Simulation summary

| compound | case | method | remark | result |
|---|---|---|---|---|
| amorphous Si$_{3}$N$_{4}$ film surface with NH$_{2}$ and NH site densities of 4.3 and 4.3 nm⁻², respectively | reaction N-H* + Ru(EtCp)(dmpd) → N-Ru(EtCp)* + Hdmpd (Ru(EtCp)(dmpd) = (2,4-dimethylpentadienyl)(ethylcyclopentadienyl)ruthenium) at a full inhibitor layer of butanal (bound by butanal → C4H8O*; 0.9 per nm²), 1.16 nm² slab cell, gas phase at 10 Pa | transition-state theory on rev-vdW-DF2//r2SCAN+rVV10 | not checked against measurements; crowded by its periodic images; from a constrained structure, not a true saddle; its edge-sharing tetrahedra may be unusually reactive; one patch of a glass that a learned potential made; the slab has a lower form; with estimated vibrations | log10 of net reaction events per site per second at 150 °C, disregarding competing reactions -8.4; log10 of net reaction events per site per second at 250 °C, disregarding competing reactions -6.9; log10 of net reaction events per site per second at 350 °C, disregarding competing reactions -5.9 |
| bare W(110) | reaction [CH2O]* + Mo(PhEt)2 → [CH2O]Mo(PhEt)* + PhEt (Mo(PhEt)2 = bis(ethylbenzene)molybdenum) at a full inhibitor layer of trimethoxy(propyl)silane (bound by Si(nPr)(OMe)3 → SiC5H13O2* + CH2O* + ½ H2; 2.0 per nm²), 1.48 nm² cell, gas at 10 Pa | transition-state theory on r2SCAN+rVV10 | not checked against measurements; from a constrained structure, not a true saddle; the true top may be higher; with estimated vibrations | log10 of net reaction events per site per second at 150 °C, disregarding competing reactions -18.6; log10 of net reaction events per site per second at 250 °C, disregarding competing reactions -15.6; log10 of net reaction events per site per second at 350 °C, disregarding competing reactions -13.6 |
| amorphous SiO$_{2}$ film surface with an areal OH density of 4.1/nm² | reaction O-H* + HfCpCl3 → O-HfCl3* + CpH (HfCpCl3 = trichloro(cyclopentadienyl)hafnium) at a full inhibitor layer of (dimethylamino)trimethylsilane (bound by SiMe3(NMe2) + H* → SiC3H9* + C2H7N; 2.8 per nm²), less one molecule per cell,, 1.45 nm² slab cell, gas phase at 10 Pa | transition-state theory on ωB97M-V//r2SCAN+rVV10 | not checked against measurements; one patch of a glass that a learned potential made; the slab has a lower form; with estimated vibrations | log10 of net reaction events per site per second at 150 °C, disregarding competing reactions -12.1; log10 of net reaction events per site per second at 250 °C, disregarding competing reactions -10.2; log10 of net reaction events per site per second at 350 °C, disregarding competing reactions -9.0 |
| amorphous Al2O3 with 7.2 OH per nm² | reaction FC6H4NH2 → C6H5FN* + H* (by N-H scission), 1.11 nm² cell, gas at 10 Pa | transition-state theory on ωB97M-V//r2SCAN+rVV10 | r2SCAN+rVV10 missed its lab check on sticking probabilities; one patch of a glass that a learned potential made; the product can fall back, so it assumes a further step that takes 1 s; the slab has a lower form; with estimated vibrations | log10 of net reaction events per site per second at 150 °C, disregarding competing reactions -11.1; log10 of net reaction events per site per second at 250 °C, disregarding competing reactions -9.8; log10 of net reaction events per site per second at 350 °C, disregarding competing reactions -10.5; log10 of net reaction events per site per second at 450 °C, disregarding competing reactions -11.1 |
| bare ruthenium(0001) | reaction Ru(EtCp)2 → C14H17Ru* + H* (by C-H scission; Ru(EtCp)2 = bis(ethylcyclopentadienyl)ruthenium) at a full inhibitor layer of butanoic acid (bound by nPrCOOH → C4H7O2* + ½ H2; 6.3 per nm²), 1.57 nm² slab cell, gas phase at 10 Pa | transition-state theory on optB88-vdW//r2SCAN+rVV10 | not checked against measurements; a structure isn't fully relaxed; from a constrained structure, not a true saddle; the final products' energy is unknown; the inhibitors move aside, over an unknown barrier; with estimated vibrations | log10 of net reaction events per site per second at 150 °C, disregarding competing reactions -44.9; log10 of net reaction events per site per second at 250 °C, disregarding competing reactions -36.6; log10 of net reaction events per site per second at 350 °C, disregarding competing reactions -30.9 |
| amorphous HfO$_{2}$ film surface with an areal OH density of 6.7/nm² | reaction O-H* + Hf(NMe2)4 → O-Hf(NMe2)3* + HNMe2 (Hf(NMe2)4 = tetrakis(dimethylamido)hafnium) at a full inhibitor layer of acetylacetone (enol) (bound by Hacac + OH* → C5H7O2* + H2O; 3.3 per nm²), less one molecule per cell,, 1.19 nm² slab cell, gas phase at 10 Pa | transition-state theory on HSE06-D3(BJ)//r2SCAN+rVV10 | not checked against measurements; a surface atom is drawn up, over an unknown barrier; an unconfirmed saddle; one patch of a glass that a learned potential made; with estimated vibrations | log10 of net reaction events per site per second at 150 °C, disregarding competing reactions -14.9; log10 of net reaction events per site per second at 250 °C, disregarding competing reactions -13.3; log10 of net reaction events per site per second at 350 °C, disregarding competing reactions -12.1 |